Q: What does MS-B86bl give for the orthorhombic BiVO3(100) surface (Pnma) (11.2 Å film)?
A: The ionization energy is 3.68 eV.

Task: estimate the DFT (PBEsol) result for the monoclinic ZnHgBe2S4(010) surface (Cm) (9.2 Å film).
Answer: ionization energy 5.92 eV

Task: estimate the r2SCAN meta-GGA result for the (001) surface of cubic RuSe2 (ruthenium diselenide) (Pa-3) (6.0 Å film).
Answer: ionization energy 5.03 eV

Q: What does r²SCAN+D3(BJ) give for a 2D sheet of monoclinic SnHf2SSe5 (Cm) (1 layer)?
A: The ionization energy is 6.22 eV.

Q: What does HSE06 hybrid DFT give for Tc at the Mn position (Tc_Mn) in a sheet of NiMn2O8 (1 in 6)?
A: The ionization energy is 9.40 eV.

Q: What does mBEEF give for the orthorhombic Pb2SrF6(110) surface (Immm) (10.1 Å film)?
A: The ionization energy is 7.05 eV.

Task: estimate the r2SCAN meta-GGA result for a 2D sheet of CaHI (calcium hydride iodide).
Answer: ionization energy 6.82 eV

Q: What does mBEEF give for the (010) surface of RbVO3 (Pbcm) (17.0 Å film)?
A: The ionization energy is 6.64 eV.